- Pm-3m MgAg(110) on Fm-3m CdF2(111): r2SCAN+rVV10 with HSE06 band edges (remark: this method failed a lab check: a barrier's change between two metals on one substrate) n-type SBH 0.177 eV, p-type SBH 5.05 eV
- Nb5Si3(100) on MgS(100): r2SCAN+rVV10 with HSE06 band edges (remark: this method failed a lab check: a barrier's change between two metals on one substrate) n-type SBH 1.78 eV, p-type SBH 2.06 eV